DFT results

crystal; space group; system; theory; remark; result
beta-silicon nitride; P6₃/m, hexagonal; Zn(Si), charge -1, spin 1/2, about Cs symmetry, nucleus: Si with 4 N at 1.65 to 1.77 Å, 3.5 Å from the atom with the most spin, mean of 2 alike; PBEsol on HSE06 geometries; -; net spin on the atom (in its Voronoi cell) 0.002 electrons
diamond cubic Si; Fd-3m; In on Si's site next to Zn on Si's site, charge 0, spin 1/2, about Cs symmetry, nucleus: Si with 3 Si at 2.33 to 2.37 Å and 1 Zn at 2.38 Å, with the most spin, mean of 2 alike; r²SCAN on HSE06 geometries; the cell is far too small for this state; net spin on the atom (in its Voronoi cell) 0.088 electrons
monoclinic hafnium oxide; -; Hᵢ-Fᵢ associate, charge +1, spin 1/2, about C1 symmetry, nucleus: Hf with 7 O at 2.05 to 2.24 Å, 3.06 Å from the atom with the most spin; r²SCAN on HSE06 geometries; -; net spin on the atom (in its Voronoi cell) -0.006 electrons
α-quartz silica; P3₂21, trigonal; Ge(Si)-Al(Si) associate, charge 0, spin 1/2, about C1 symmetry, nucleus: Si with 4 O at 1.60 to 1.62 Å, 3.89 Å from the atom with the most spin; DD-PBE0 on HSE06 geometries; HSE06, which gave the structure, may spread the hole too far; net spin on the atom (in its Voronoi cell) 0.000 electrons
4H-silicon carbide; P6₃mc, hexagonal; Hᵢ-V(Si) associate, 4H polytype, charge 0, spin 3/2, on the hexagonal site of Si, about C3v symmetry, nucleus: Si with 4 C at 1.88 to 1.89 Å, 4.61 Å from the atom with the most spin, mean of 3 alike; HSE06 hybrid DFT; "a state with opposed spins is lower; not HSE06's ground state"; "net spin on the atom (in its Voronoi cell) 0.007 electrons; net s spin on the atom (in its PAW sphere) 0.001 electrons; net p spin on the atom (in its PAW sphere) 0.003 electrons; net d spin on the atom (in its PAW sphere) 0.001 electrons"